1. H:Si0.5Ge0.5(100)-(2×1) with both atoms of every dimer singly H-terminated, Cl atom (in ClOS; bonded to S) of reacted SOCl2 (split into ClOS (on Si) and Cl (on Ge)), adsorption density 0.82 nm⁻²: r2SCAN on r2SCAN+rVV10 geometries (remark: one random arrangement of the alloy; other products may be lower; less sure, as electrons probably drifted into a level that the hole pulls down) Bader charge on Cl in the core-hole state, including the charge of the hole 0.21 e, change in adsorbate Bader electron population from the ground state to the core-hole state (overestimates electron transfer) 0.22
2. TiSi2 in #70, V_Si–Cl complex, chlorine with 5 Ti and 9 Si in its coordination shell: r²SCAN net Bader charge of chlorine -0.83 e, Cl Bader volume 16.7 Å3
3. clean Cu(111), Cl atom (in Cl5Si2; bonded to Si; Cl-Si 2.07 Å) of reacted Si2Cl6 (split into Cl5Si2 (on Cu) and Cl (on Cu)), adsorption density 1.14 nm⁻²: r2SCAN on r2SCAN+rVV10 geometries (remark: other products may be lower) initial-state Bader charge of Cl (no core hole) -0.73 e, Bader charge on Cl in the core-hole state, including the charge of the hole -0.07 e, change in adsorbate Bader electron population from the ground state to the core-hole state (overestimates electron transfer) 0.54
4. amorphous InGaZnO4 with 6.9 OH per nm², Cl atom (bonded to Si; Cl-Si 2.15 Å) of intact adsorbed SiHCl3, coverage 0.86 per nm²: r2SCAN on r2SCAN+rVV10 geometries (remark: one small patch, and a learned potential made the glass; the surface is metastable, as it has a lower form; at best metastable, as a reacted form is lower; a bond of the surface opens) initial-state Bader charge of Cl (no core hole) -0.76 e, Bader charge on Cl in the core-hole state, including the charge of the hole 0.01 e, change in adsorbate Bader electron population from the ground state to the core-hole state (overestimates electron transfer) 0.17
5. clean Ir(111), Cl atom (in Cl5W; bonded to W, and to Ir of the surface; one of 4 alike) of reacted WCl6 (split into Cl5W (on Ir) and Cl (on Ir)), adsorption density 0.98 nm⁻²: r2SCAN on r2SCAN+rVV10 geometries (remark: other products may be lower) initial-state Bader charge of Cl (no core hole) -0.42 e, Bader charge on Cl in the core-hole state, including the charge of the hole 0.01 e, change in adsorbate Bader electron population from the ground state to the core-hole state (overestimates electron transfer) 0.76, full span of initial-state Cl 2p3/2 XPS shifts within the set of like atoms (highest − lowest) 0.30 eV
6. clean Al(111), Cl atom (bonded to B) of intact adsorbed BCl3, adsorption density 0.91 nm⁻²: r2SCAN on r2SCAN+rVV10 geometries initial-state Bader charge of Cl (no core hole) -0.73 e, Bader charge on Cl in the core-hole state, including the charge of the hole -0.04 e, change in adsorbate Bader electron population from the ground state to the core-hole state (overestimates electron transfer) 0.48
7. Ru(0001), with a quarter layer of O in hcp hollows (2×2), Cl atom (bonded to Mo; one of 2 alike) of intact adsorbed MoOCl4, coverage 0.99 per nm²: r2SCAN on r2SCAN+rVV10 geometries (remark: at best metastable, as a reacted form is lower) initial-state Bader charge of Cl (no core hole) -0.47 e, Bader charge on Cl in the core-hole state, including the charge of the hole 0.06 e, change in adsorbate Bader electron population from the ground state to the core-hole state (overestimates electron transfer) 0.72, full span of initial-state Cl 2p3/2 XPS shifts within the set of like atoms (highest − lowest) 0.07 eV
8. clean (10-10) surface of AlN, Cl atom (in ClMoO2; bonded to Mo) of the adsorbed product of the step MoO2Cl2 → MoO2Cl* + Cl*, adsorption density 1.08 nm⁻²: r2SCAN on r2SCAN+rVV10 geometries (remark: the product may have lower forms) initial-state Bader charge of Cl (no core hole) -0.51 e, Bader charge on Cl in the core-hole state, including the charge of the hole 0.11 e, change in adsorbate Bader electron population from the ground state to the core-hole state (overestimates electron transfer) 0.30
9. monoclinic ZrO2 in P21/c, Cl on O's site next to interstitial H, charge +2, on the O site with 3 Zr at 2.05 to 2.16 Å, atom: Cl with 5 Zr at 2.44 to 3.29 Å and 9 O at 2.64 to 3.08 Å, part of the defect: r²SCAN ground-state partial charge on chlorine from Bader analysis -0.68 e
10. ScAl in #221, interstitial chlorine (Cl_i) diffusion, highest saddle point for 3D diffusion, Cl coordinated by 1 Al and 2 Sc, host Al displaced from lattice sites: r²SCAN net Bader charge of chlorine -1.25 e, Cl Bader volume 20.3 Å3
11. Ru2Al3 in #139, interstitial chlorine (Cl_i) diffusion, Cl surrounded by 4 Al and 2 Ru at the rate-determining saddle point for three-dimensional diffusion: r²SCAN net Bader charge of chlorine -1.14 e, Cl Bader volume 14.8 Å3
12. Cu2O in Pn-3m, Cl on O's site next to a vacancy of O, charge +1, atom: Cl with 4 Cu at 2.14 to 2.28 Å, part of the defect: r²SCAN ground-state partial charge on chlorine from Bader analysis -0.56 e
13. clean Si-Co-Si trilayer-terminated CoSi2(111), Cl atom (bonded to Si of the surface) of reacted MoCl5 (split into Cl3Mo (on Co and Si), Cl (on Co and Si) and Cl (on Si)), adsorption density 0.91 nm⁻²: r2SCAN on r2SCAN+rVV10 geometries (remark: other products may be lower) initial-state Bader charge of Cl (no core hole) -0.73 e, Bader charge on Cl in the core-hole state, including the charge of the hole -0.06 e, change in adsorbate Bader electron population from the ground state to the core-hole state (overestimates electron transfer) 0.46
14. β-Si3N4(0001) with 6.0 NH2 and 6.0 NH per nm², Cl atom (bonded to Hf) of intact adsorbed HfCl4, coverage 0.67 per nm²: r2SCAN on r2SCAN+rVV10 geometries initial-state Bader charge of Cl (no core hole) -0.62 e, Bader charge on Cl in the core-hole state, including the charge of the hole 0.09 e, change in adsorbate Bader electron population from the ground state to the core-hole state (overestimates electron transfer) 0.15
15. clean, distorted cubic TaN(100) surface, Cl atom (bonded to Ta of the surface) of reacted HCl (split into Cl (on Ta) and H (on Ta)), adsorption density 0.65 nm⁻²: r2SCAN on r2SCAN+rVV10 geometries (remark: the thin slab distorts; the surface is metastable, as it has a lower form; other products may be lower) initial-state Bader charge of Cl (no core hole) -0.67 e, Bader charge on Cl in the core-hole state, including the charge of the hole -0.01 e, change in adsorbate Bader electron population from the ground state to the core-hole state (overestimates electron transfer) 0.34
16. gaseous chlorosilane (SiH3Cl), Cl atom (bonded to Si), isolated molecular species: r2SCAN on r2SCAN+rVV10 geometries initial-state Bader charge of Cl (no core hole) -0.77 e, Bader charge on Cl in the core-hole state, including the charge of the hole 0.05 e